Computed values

Task: estimate the HSE06 on r2SCAN geometries result for an In atom (neighbours O at 2.09, 2.09, 2.10 and 2.24 Å; nearest metal Ga at 3.09 Å; 1.73 Å from the defect) at an O vacancy (charge +1; the missing O was bonded to 1 In and 2 Ga; nearest metals In at 1.7 Å, Ga at 1.8 Å, Ga at 2.3 Å, Ga at 3.2 Å and Ga at 3.6 Å) in low-density a-InGaZnO₄ model with ρ = 4.75 g·cm⁻³ (remark: a learned potential made the glass; this form is never the stable one in HSE06).
Answer: s-projected atomic spin population (PAW sphere) 0.065 electrons, p-orbital spin population in the atom's PAW sphere 0.044 electrons and spin-up minus spin-down d occupation in the atom's PAW sphere 0.011 electrons